First-principles data

gas-phase intermediate on the protolysis route from Mo(CH2CHCH2)4 + HI to Mo(CH2CHCH2)3I + CH3CHCH2, singlet, whose only reacting bonds are the old Mo-C and the new H-C by ωB97X-D3(BJ) → entropy change from the isolated reactants at 298 K and 1 bar -125.9 J/(mol K), Mo–H bond length (additional bond between the reactants) 2.11 Å, Mayer bond order (MBO) of the additional Mo–H bond linking the reactants 0.18, Hirshfeld fragment charge (first reactant) 0.62 e
post-reaction complex of the gas-phase silylation V(N(CH3)2)4 + SiH4 → V(N(CH3)2)3(SiH3) + HN(CH3)2, doublet by ωB97X-D3(BJ) → entropy change from the isolated reactants at 298 K and 1 bar -144.8 J/(mol K), Hirshfeld fragment charge (first reactant) 0.06 e, integrated spin density on the atoms of reactant 1 1.03
the product complex of the gas-phase protolysis Pt(CH2CHCH2)2 + CH3CH2OH → Pt(CH2CHCH2)(CH3CH2O) + CH3CHCH2, singlet by ωB97X-D3(BJ) → entropy change from the isolated reactants at 298 K and 1 bar -160.6 J/(mol K), Hirshfeld fragment charge (first reactant) 0.31 e
intermediate of the gas-phase reaction Hf(CH3)2Cp2 + SiCl(OSiH3)3 → Hf(CH3)2CpCl + Si(OSiH3)3(cyclo[CHCHCHCHCH]), singlet, whose only reacting bonds are the old Hf-C and the new Si-C; second reactant: a molecular model of a chloride; surface modeled: silica by ωB97X-D3(BJ) → entropy change from the isolated reactants at 298 K and 1 bar -212.2 J/(mol K), H–Cl bond length (additional bond between the reactants) 1.92 Å, Mayer bond order (MBO) of the additional H–Cl bond linking the reactants 0.32, Hirshfeld fragment charge (first reactant) 0.38 e
intermediate of the gas-phase ligand exchange Ru(CH3)Cp(CO)2 + GeH4 → RuHCp(CO)2 + GeH3CH3, singlet, whose only reacting bonds are the old Ru-C and the new Ru-H by ωB97X-D3(BJ) → entropy change from the isolated reactants at 298 K and 1 bar -141.7 J/(mol K), Ru–Ge bond length (additional bond between the reactants) 2.48 Å, Mayer bond order (MBO) of the additional Ru–Ge bond linking the reactants 0.65, Hirshfeld fragment charge (first reactant) 0.01 e
reactant adduct in the vapor-phase ligand-exchange step MoH(O)2Cl + AlH3 → MoH2(O)2 + AlH2Cl, singlet by ωB97X-D3(BJ) → entropy change from the isolated reactants at 298 K and 1 bar -150.6 J/(mol K), Mo–Al bond length (additional bond between the reactants) 2.82 Å, Mayer bond order (MBO) of the additional Mo–Al bond linking the reactants 0.23, O–Al bond length (additional bond between the reactants) 1.92 Å, Mayer bond order (MBO) of the additional O–Al bond linking the reactants 0.57, Hirshfeld fragment charge (first reactant) 0.08 e
reactant complex of the gas-phase reaction MoCp2 + cyclo[NHSiH2NHSiH2] → MoH(cyclo[NSiH2NHSiH2])Cp2, triplet; second reactant: a molecular model of a silazane ring of two Si; surface modeled: silicon nitride by ωB97X-D3(BJ) (remark: a structure keeps a stray imaginary mode) → entropy change from the isolated reactants at 298 K and 1 bar -137.4 J/(mol K)
the reactant complex of the gas-phase protolysis GaF3 + CH3CH(CH3)OH → Ga(CH3CH(CH3)O)F2 + HF, singlet by ωB97X-D3(BJ) → entropy change from the isolated reactants at 298 K and 1 bar -161.1 J/(mol K), Hirshfeld fragment charge (first reactant) -0.33 e
exit-channel complex of the gas-phase WOF4 + Si2Cl6 → WO(SiCl3)F3 + SiCl3F silylation, singlet by ωB97X-D3(BJ) → entropy change from the isolated reactants at 298 K and 1 bar -150.1 J/(mol K), Hirshfeld fragment charge (first reactant) -0.14 e
the product complex of the gas-phase silylation Sc(Me-amd)Cp2 + SiH4 → Sc(SiH3)Cp2 + HMe-amd, singlet; HMe-amd: N,N'-dimethylacetamidine, Me-amd: N,N'-dimethylacetamidinate by ωB97X-D3(BJ) → entropy change from the isolated reactants at 298 K and 1 bar -164.3 J/(mol K), Hirshfeld fragment charge (first reactant) 0.21 e
gas-phase ligand-exchange intermediate for IrF6 + Al(N(CH3)2)3 → Ir(N(CH3)2)F5 + Al(N(CH3)2)2F, quartet, whose only reacting bonds are the old Al-N and the new Al-F by ωB97X-D3(BJ) (remark: spin-contaminated) → entropy change from the isolated reactants at 298 K and 1 bar -127.3 J/(mol K), r(F-Al) for the shorter additional inter-reactant bond 1.76 Å, F-Al Mayer bond index for the shorter of the additional bonds between the reactant fragments 0.81, d(F–Al) of the longer extra bond linking the two reactants 1.86 Å, Mayer BO (F-Al, longer additional reactant–reactant bond) 0.59, Hirshfeld fragment charge (first reactant) -1.16 e
reactant complex of the gas-phase abstraction Mo((CH3)3CN)2Cl2 + CH3 → Mo(CH3C(CH2)(CH3)N)((CH3)3CN)Cl2 + CH4, doublet by ωB97X-D3(BJ) → entropy change from the isolated reactants at 298 K and 1 bar -123.9 J/(mol K), Mo–C bond length (additional bond between the reactants) 2.92 Å, Mayer bond order (MBO) of the additional Mo–C bond linking the reactants 0.27, Hirshfeld fragment charge (first reactant) -0.05 e, integrated spin density on the atoms of reactant 1 0.15
RuCl2(CO)3···SiCl3 pre-reaction complex for gas-phase abstraction leading to RuCl(CO)3 + SiCl4, doublet by ωB97X-D3(BJ) → entropy change from the isolated reactants at 298 K and 1 bar -179.0 J/(mol K), Ru–Si bond length (additional bond between the reactants) 2.39 Å, Mayer bond order (MBO) of the additional Ru–Si bond linking the reactants 0.88, Hirshfeld fragment charge (first reactant) 0.12 e, integrated spin density on the atoms of reactant 1 0.92
ligand-transfer intermediate in the gas-phase reaction WH2Cl4 + BH3 → WH3Cl3 + BH2Cl, singlet, with both the old and the new bonds by ωB97X-D3(BJ) → entropy change from the isolated reactants at 298 K and 1 bar -154.3 J/(mol K), W–B bond length (additional bond between the reactants) 2.60 Å, Mayer bond order (MBO) of the additional W–B bond linking the reactants 0.23, Hirshfeld fragment charge (first reactant) 0.16 e
the product complex of the gas-phase ligand exchange GeCl3CH3 + Al(CH3)3 → GeCl2(CH3)2 + Al(CH3)2Cl, singlet by ωB97X-D3(BJ) → entropy change from the isolated reactants at 298 K and 1 bar -163.5 J/(mol K), Cl–Al bond length (additional bond between the reactants) 2.47 Å, Mayer bond order (MBO) of the additional Cl–Al bond linking the reactants 0.41, Hirshfeld fragment charge (first reactant) -0.01 e
reactant adduct in the vapor-phase ligand-exchange step TaH2I3 + BH3 → TaH3I2 + BH2I, singlet by ωB97X-D3(BJ) → entropy change from the isolated reactants at 298 K and 1 bar -158.0 J/(mol K), Ta–B bond length (additional bond between the reactants) 2.20 Å, Mayer bond order (MBO) of the additional Ta–B bond linking the reactants 0.67, Ta–H bond length (additional bond between the reactants) 1.96 Å, Mayer bond order (MBO) of the additional Ta–H bond linking the reactants 0.36, H–B bond length (additional bond between the reactants) 1.25 Å
product complex of the gas-phase ligand exchange Hf(N(CH3)2)4 + Al(CH3)3 → Hf(N(CH3)2)3(CH3) + Al(N(CH3)2)(CH3)2, singlet by ωB97X-D3(BJ) → entropy change from the isolated reactants at 298 K and 1 bar -238.1 J/(mol K), N–Al bond length (additional bond between the reactants) 1.94 Å, Mayer bond order (MBO) of the additional N–Al bond linking the reactants 0.56, Hirshfeld fragment charge (first reactant) 0.26 e
reactant adduct in the vapor-phase ligand-exchange step ScHBr2 + AlH3 → ScH2Br + AlH2Br, singlet by ωB97X-D3(BJ) → entropy change from the isolated reactants at 298 K and 1 bar -150.2 J/(mol K), Sc–Al bond length (additional bond between the reactants) 2.82 Å, Mayer bond order (MBO) of the additional Sc–Al bond linking the reactants 0.40, H–Al bond length (additional bond between the reactants) 1.72 Å, Mayer bond order (MBO) of the additional H–Al bond linking the reactants 0.49, Hirshfeld fragment charge (first reactant) 0.04 e
reactant adduct in the vapor-phase ligand-exchange step TaHCl4 + AlH3 → TaH2Cl3 + AlH2Cl, singlet by ωB97X-D3(BJ) → entropy change from the isolated reactants at 298 K and 1 bar -158.2 J/(mol K), Ta–Al bond length (additional bond between the reactants) 2.85 Å, Mayer bond order (MBO) of the additional Ta–Al bond linking the reactants 0.38, H–Al bond length (additional bond between the reactants) 1.72 Å, Mayer bond order (MBO) of the additional H–Al bond linking the reactants 0.41, Hirshfeld fragment charge (first reactant) 0.02 e
post-reaction complex for the gas-phase ligand metathesis Sn(CH3)4 + BH3 → SnH(CH3)3 + BH2CH3, singlet by ωB97X-D3(BJ) → entropy change from the isolated reactants at 298 K and 1 bar -124.6 J/(mol K), Sn–B bond length (additional bond between the reactants) 2.50 Å, Mayer bond order (MBO) of the additional Sn–B bond linking the reactants 0.29, Sn–H bond length (additional bond between the reactants) 2.26 Å, Mayer bond order (MBO) of the additional Sn–H bond linking the reactants 0.17, Hirshfeld fragment charge (first reactant) 0.22 e
intermediate of the gas-phase protolysis TaI5 + HN(CH3)2 → Ta(N(CH3)2)I4 + HI, singlet, whose only reacting bonds are the old H-N and the new Ta-N by ωB97X-D3(BJ) → entropy change from the isolated reactants at 298 K and 1 bar -167.6 J/(mol K), Hirshfeld fragment charge (first reactant) -0.14 e
post-reaction complex for the gas-phase ligand metathesis MoO(CH3)2Cl2 + Al(CH3)3 → MoO(CH3)3Cl + Al(CH3)2Cl, singlet by ωB97X-D3(BJ) (ωB97X-V for some structures) → entropy change from the isolated reactants at 298 K and 1 bar -190.9 J/(mol K)
the product complex of the gas-phase protolysis RhCl(CO)2 + HBr → RhBr(CO)2 + HCl, singlet by ωB97X-D3(BJ) → entropy change from the isolated reactants at 298 K and 1 bar -143.5 J/(mol K), Hirshfeld fragment charge (first reactant) 0.17 e
oxidative-addition intermediate for RhCl3(g) + GeH4(g) → RhH(GeH3)Cl3(g), singlet, with both the old and the new bonds by ωB97X-D3(BJ) (remark: a ground state's spin is unsure) → entropy change from the isolated reactants at 298 K and 1 bar -136.7 J/(mol K)
reactant adduct in the vapor-phase ligand-exchange step InH2F + AlH3 → InH3 + AlH2F, singlet by ωB97X-D3(BJ) → entropy change from the isolated reactants at 298 K and 1 bar -138.5 J/(mol K), In–Al bond length (additional bond between the reactants) 2.72 Å, Mayer bond order (MBO) of the additional In–Al bond linking the reactants 0.34, H–Al bond length (additional bond between the reactants) 1.75 Å, Mayer bond order (MBO) of the additional H–Al bond linking the reactants 0.53, Hirshfeld fragment charge (first reactant) 0.03 e
reactant complex of the gas-phase oxidative addition MoHCp(CO)2 + SiH2Cl2 → MoH2(SiHCl2)Cp(CO)2, singlet by ωB97X-D3(BJ) → entropy change from the isolated reactants at 298 K and 1 bar -171.7 J/(mol K), Mo–Cl bond length (additional bond between the reactants) 2.55 Å, Mayer bond order (MBO) of the additional Mo–Cl bond linking the reactants 0.43, H–Si bond length (additional bond between the reactants) 2.03 Å, Mayer bond order (MBO) of the additional H–Si bond linking the reactants 0.22, Hirshfeld fragment charge (first reactant) -0.01 e
the reactant complex of the gas-phase insertion Al(CH3CH(CH3)O)(CH3)2 + GeH2 → Al(CH3CH(CH3)O)(GeH2CH3)(CH3), singlet by ωB97X-D3(BJ) → entropy change from the isolated reactants at 298 K and 1 bar -183.7 J/(mol K), Al–H bond length (additional bond between the reactants) 1.81 Å, Mayer bond order (MBO) of the additional Al–H bond linking the reactants 0.37, O–Ge bond length (additional bond between the reactants) 2.02 Å, Mayer bond order (MBO) of the additional O–Ge bond linking the reactants 0.48, Hirshfeld fragment charge (first reactant) 0.03 e
post-reaction complex for the gas-phase ligand metathesis RuF5 + SiH(CH3)3 → RuHF4 + SiF(CH3)3, quartet by ωB97X-D3(BJ) → entropy change from the isolated reactants at 298 K and 1 bar -132.2 J/(mol K), Hirshfeld fragment charge (first reactant) -0.34 e, integrated spin density on the atoms of reactant 1 3.02
gas-phase intermediate on the protolysis route from Pt(CH3O)F5 + CH3OH to Pt(CH3O)2F4 + HF, triplet, whose only reacting bonds are the old Pt-F and the new H-F by ωB97X-D3(BJ) (remark: a species has a lower, rearranged form) → entropy change from the isolated reactants at 298 K and 1 bar -137.3 J/(mol K)
product complex of the gas-phase protolysis Ru(CH2CHCH2)2(cod) + CH3OH → Ru(CH2CHCH2)(CH3O)(cod) + CH3CHCH2, singlet; cod: 1,5-cyclooctadiene by ωB97X-D3(BJ) → entropy change from the isolated reactants at 298 K and 1 bar -153.8 J/(mol K), Hirshfeld fragment charge (first reactant) 0.29 e
reactant complex of the gas-phase ligand exchange AlHF2 + AlH3 → AlH2F + AlH2F, singlet by ωB97X-D3(BJ) → entropy change from the isolated reactants at 298 K and 1 bar -146.7 J/(mol K), Al–Al distance (additional bond between the reactants) 2.55 Å, Al–Al Mayer bond order (additional bond between the reactants) 0.39, H–Al bond length (additional bond between the reactants) 1.75 Å, Mayer bond order (MBO) of the additional H–Al bond linking the reactants 0.46, Hirshfeld fragment charge (first reactant) -0.06 e
gas-phase Co(acac)2···(CH3)3CNH2 reactant complex for protolysis to Co((CH3)3CNH)(acac) + acetylacetone, quartet; Hacac: acetylacetone (enol), acac: acetylacetonate by ωB97X-D3(BJ) → entropy change from the isolated reactants at 298 K and 1 bar -162.0 J/(mol K), Hirshfeld fragment charge (first reactant) -0.23 e, integrated spin density on the atoms of reactant 1 2.94